First-principles data

Calculations on the etch step Cl2(g) → 2 Cl (each on 1 Ni) (Cl2 breaking its Cl-Cl bond) on bare (100) facet of NiO (1.38 nm^2 surface supercell) with rev-vdW-DF2//r2SCAN+rVV10 (remark: not checked against measurements; no Hubbard U) yield an energy of reaction, separated reactants to product of -2.38 eV.
With r2SCAN on r2SCAN+rVV10 geometries, we obtain for the reaction B-N + HF → B-F + H-N of one molecule with one B-N bond in amorphous SiBCN with 8% H (modelled as Si28B24N54C8H10) (lowest found in a search over such bonds) (remark: the same calculation in r2SCAN+rVV10 missed its lab check on reaction energies; the glass is a bond-switching model; this glass's gap and easiest reactions may be those of defects; the attacked bond doesn't fully break) a net reaction energy E_rxn (reference: molecule in vacuum and empty glass matrix, negative values favorable) of -2.56 eV.
Calculations on the MoF5 + Si → MoF4 + SiF reaction with all species adsorbed on Mo(110) with optB88-vdW//rev-vdW-DF2 (remark: this method puts whole depositions too far uphill) yield an energy of reaction with all species adsorbed separately of -0.82 eV.
Calculations on the reaction Ti(N(CH3)2)* + H* → Ti* + HN(CH3)2* on Al-terminated Al3Ti(110) with RPBE//rev-vdW-DF2 (remark: this method puts whole depositions too far uphill; the program warned about an electronic state) yield an energy of reaction with all species adsorbed separately of 0.29 eV.
With RPBE//r2SCAN+rVV10, we obtain for the etch step (*Si)2SiF2 + HCl(g) → (*Si)SiClF2 + *SiH (HCl breaking the Si-Si back bond; once the site has reacted with 1 F2) on Si(111), with one F on each top Si atom (1.15 nm² cell) (remark: not checked against measurements; an adsorbed atom starts beneath the surface; other bonds change too) a relative energy of the product (separated reactants = 0) of -0.05 eV.
Calculations on the reaction Hhfac → C5HO2F6* + H* (Hhfac = hexafluoroacetylacetone (enol)) on a-Si3N4 with an areal density of 4.3 per nm² for NH2 and 4.3 per nm² for NH (simulation cell cross-section 1.16 nm²) with rev-vdW-DF2//r2SCAN+rVV10 (remark: not checked against measurements; its edge-sharing tetrahedra may be unusually reactive; one patch of a glass that a learned potential made; the slab has a lower form) yield a reaction energy from the separated reactants to the adsorbed products of -1.25 eV.
With r2SCAN+rVV10, we obtain for the reaction Ru(dmpd)2 → C14H21Ru* + H* (by C-H scission; Ru(dmpd)2 = bis(2,4-dimethylpentadienyl)ruthenium) at a full inhibitor layer of bis(dimethylamino)dimethylsilane (bound by SiMe2(NMe2)2 → SiC6H17N2* + ½ H2; 1.9 per nm²) on bare Ru(0001) (1.57 nm² cell) (remark: not checked against measurements; a product has no bond to the surface, and might desorb; the inhibitors move aside, over an unknown barrier) a reaction energy from the separated reactants to the adsorbed products of 0.68 eV.
Calculations on the reaction C2H6* → C2H5* + H* on Ir(211) with rev-vdW-DF2 (remark: not checked against measurements) yield an energy of reaction with all species adsorbed separately of -0.81 eV.
Calculations on the reaction between surface-bound HCl and O that leaves OH and Cl adsorbed on a δ-Ni2Si(100) surface terminated by nickel (Miller indices for b < a < c) with RPBE//rev-vdW-DF2 (remark: not checked against measurements) yield an energy of reaction with all species adsorbed separately of -1.07 eV.
With r2SCAN+rVV10//rev-vdW-DF2, we obtain for the reaction Ir(CH2CHCH2)3* + H* → Ir(CH2CHCH2)2* + CH3CHCH2* on Al/Ir-terminated IrAl(110) (remark: this method puts whole depositions too far uphill; a bond is so stretched that an adsorbate may be little more than its pieces) an energy of reaction with all species adsorbed separately of -2.79 eV.
With rev-vdW-DF2, we obtain for decomposition of adsorbed Al(CH3)Cl to adsorbed AlCl and adsorbed CH3 on the Rh(111) surface (remark: this method puts whole depositions too far uphill) an energy of reaction with all species adsorbed separately of -0.15 eV.
With RPBE//r2SCAN+rVV10, we obtain for the reaction O-H* + WF6 → O-WF5* + HF (first ligand exchange) on hydroxylated monoclinic HfO2(001), with 7.6 bridging OH per nm² (1.06 nm² cell) (remark: not checked against measurements; other bonds change too) a final-state energy with the by-product desorbed, referenced to the isolated reactants of -0.16 eV and a net energy change for adsorption plus surface reaction, starting from separated reactants and excluding product desorption of 0.94 eV.
With RPBE//rev-vdW-DF2, we obtain for Si3H8* + Cl* → SiH3SiH2SiH2* + HCl* on the Si-terminated (10-11) surface of hexagonal MoSi2 (remark: not checked against measurements; a bond is so stretched that an adsorbate may be little more than its pieces) an energy of reaction with all species adsorbed separately of 0.44 eV.
With rev-vdW-DF2, we obtain for the reaction O2* → 2 O* on Co/Si-terminated CoSi(100) (remark: not checked against measurements) an energy of reaction with all species adsorbed separately of -3.42 eV.
Calculations on the etch step (*O)3SiF + HF(g) + HF(g) → (*O)2SiF2 + *OH + HF(g) (HF breaking the Si-O back bond, with a second HF as the proton's relay) on a-SiO2 (1.4 free OH nm⁻²) (reacting Si: initial d(Si-F) = 1.58 Å, d(Si-O) = 1.63, 1.63, 1.65 Å, 1.65 Å bond broken, 1.45 nm² supercell) with HSE06-D3(BJ)//r2SCAN+rVV10 with a ωB97M-V cluster correction (remark: not checked against measurements; one patch of a glass that a learned potential made; one site of one small amorphous model; other bonds change too; the surface is metastable, as it has a lower form) yield a ΣE(isolated products) − ΣE(isolated reactants) of -2.03 eV, an energy of reaction from infinitely separated reactants to surface-bound products prior to desorption of -2.49 eV and a desorption energy of the gas-phase product of 0.47 eV.
With RPBE//rev-vdW-DF2, we obtain for the elementary step CHC* + * → C2* + H* on NbSi2(10-12) with Si termination (remark: not checked against measurements) an energy of reaction with all species adsorbed separately of 0.78 eV.
With rev-vdW-DF2//r2SCAN+rVV10, we obtain for the reaction MoO2Cl2 → MoO2Cl* + Cl* on bare C54-TiSi2(001) (1.57 nm² cell) (remark: not checked against measurements; other bonds change too; the slab has a lower form) a reaction energy from the separated reactants to the adsorbed products of -5.14 eV.
Calculations on the reaction MeCpH* → (MeCp)* + H* on Sc/Si-terminated ScSi(010) (axes c < a < b) (MeCpH: 1-methylcyclopentadiene) with rev-vdW-DF2 (remark: not checked against measurements) yield an energy of reaction with all species adsorbed separately of -1.09 eV.
Calculations on the reaction N (adatom) + As (top layer) → N (top layer) + As (adatom) (an adatom's exchange into the top layer) on clean Si(001)-(2×1) capped with a single atomic layer of As (periodic surface cell, 2.36 nm²) with r2SCAN+rVV10 (remark: not checked against measurements) yield a reaction energy of -1.09 eV.
With r2SCAN+rVV10//rev-vdW-DF2, we obtain for CHNH* → CH* + NH* on Al/Co-terminated CoAl(110) (remark: not checked against measurements; the slab's lower magnetic state isn't used) an energy of reaction with all species adsorbed separately of -0.29 eV.
With r2SCAN on r2SCAN+rVV10 geometries, we obtain for the reaction Si-O + H2O → Si-OH + H-O of one molecule with one Si-O bond in amorphous Si4O5N2 (at one 1.61 Å bond picked as typical, with the attacked Si bonded to 3 O and 1 N, and the leaving O to 2 Si at an angle of 149° to the bond) (remark: the same calculation in r2SCAN+rVV10 missed its lab check on reaction energies; a learned potential made the glass; other bonds change too) a net reaction energy E_rxn (reference: molecule in vacuum and empty glass matrix, negative values favorable) of 1.29 eV.
Calculations on *Hf(NH2) → *Hf(NH) + *H on the Hf/N-terminated HfN(100) facet with RPBE//rev-vdW-DF2 (remark: this method puts whole depositions too far uphill; the program warned about an electronic state) yield an energy of reaction with all species adsorbed separately of -0.56 eV.
With RPBE//rev-vdW-DF2, we obtain for *CH3O → *HCHO + *H on the Al/Rh-terminated RhAl(110) facet (remark: not checked against measurements) an energy of reaction with all species adsorbed separately of 0.48 eV.
With RPBE//rev-vdW-DF2, we obtain for scission of AlBr2Cl* into AlBrCl* and Br* on γ-TiAl(110) terminated by Al (remark: this method puts whole depositions too far uphill) an energy of reaction with all species adsorbed separately of 0.01 eV.
Calculations on the reaction Co(EtCp)* + H* → Co* + EtCpH* on Si-terminated CoSi2(111) (EtCpH: 1-ethylcyclopentadiene) with rev-vdW-DF2 (remark: this method puts whole depositions too far uphill) yield an energy of reaction with all species adsorbed separately of 1.04 eV.
Calculations on the formation of Mo(NH2)F* and HF* from Mo(NH2)(HF)F* on the Mo/N-terminated (001) facet of β-phase Mo2N with r2SCAN+rVV10//rev-vdW-DF2 (remark: this method puts whole depositions too far uphill) yield an energy of reaction with all species adsorbed separately of 0.04 eV.
Calculations on the reaction [C4H10N]* + MoCl5 → Cl* + [C4H10N]MoCl4 at a full inhibitor layer of butylamine (bound by BuNH2 → C4H10N* + ½ H2; 6.1 per nm²) on pristine W(110) (simulation cell cross-section 1.48 nm²) with r2SCAN+rVV10 (remark: not checked against measurements; other bonds change too) yield a reaction energy from the separated reactants to the adsorbed products of -0.94 eV and a ΔEr for non-interacting reactants going to non-interacting products of 0.26 eV.
Calculations on the reaction Al(iPr-amd)(CH3)* → Al(iPr-amd)* + CH3* on Al-terminated θ-CuAl2(001) (iPr-amd: N,N'-diisopropylacetamidinate) with r2SCAN+rVV10//rev-vdW-DF2 (remark: this method puts whole depositions too far uphill) yield an energy of reaction with all species adsorbed separately of 0.36 eV.
Calculations on the reaction O-H* + MoCl5 → O-MoCl4* + HCl at a full inhibitor layer of pyrrole (bound by pyrrole + OH* → C4H4N* + H2O; 2.7 per nm²), less one molecule per cell, on amorphous Al2O3 with 7.2×10¹⁴ OH/cm² (simulation cell cross-section 1.11 nm²) with r2SCAN+rVV10 (remark: not checked against measurements; one patch of a glass that a learned potential made; the separated products may be too high; the slab has a lower form) yield a ΔEr for non-interacting reactants going to non-interacting products of -1.05 eV.
With optB88-vdW//rev-vdW-DF2, we obtain for the reaction TiCp(NH)Cl* → TiCpNCl* + H* on N/Ti-terminated TiN(100) (remark: this method puts whole depositions too far uphill) an energy of reaction with all species adsorbed separately of 0.88 eV.
With rev-vdW-DF2, we obtain for RuCl2(CO)3(ads) → RuCl2(CO)2(ads) + CO(ads) on RuAl(100) with Al termination (remark: this method puts whole depositions too far uphill) an energy of reaction with all species adsorbed separately of -0.17 eV.
With RPBE//rev-vdW-DF2, we obtain for the elementary step CH3F* + * → CH3* + F* on NiSi2(111) with Si termination (remark: not checked against measurements) an energy of reaction with all species adsorbed separately of -2.52 eV.